Crystal  Symmetry  Method  Remark  Mixing energy relative to HfZrNbN₃ and HfZrTaN₃ in the Imm2 structure [meV/atom]
Hf2Zr2TaNbN6  C2  revPBE  doubtful: it includes the strain energy of another functional's geometry  -3.206